Simulation summary

According to DFT (r2SCAN), a neutral vacancy on the I sublattice in monoclinic Mn2Cl2BrI in Cm, No. 8 (24-atom supercell) has a net spin moment of the cell of 1 μB and a largest spin moment on one atom of 4.581 μB.